Simulation summary

Compound  Case  Method  Remark  per-cell infrared absorption intensity for light polarized normal to the surface [km/mol]
α-cristobalite SiO2(101) slab bearing 4.9 single silanols (≡Si-OH) per square nanometer of surface  band of the O-H stretch of weakly hydrogen-bonded OH bonded to Si (the lower in wavenumber of 2 such; 2 modes per cell) at the reacting site before the step O-H* + HfI4 → O-HfI3* + HI, in-plane cell area of 1.6 nm²  rev-vdW-DF2  not checked against measurements  34
clean Si(100)-p(2×2) with buckled dimers  band of the Si-Cl stretch of Cl bonded to Si (2 modes per cell) at the reacting site after the step HfCl3* → HfCl2* + Cl* (earlier: HfCl4 dissociates at its bond to Cl), in-plane cell area of 1.2 nm²  rev-vdW-DF2  not checked against measurements; the product may have lower forms  28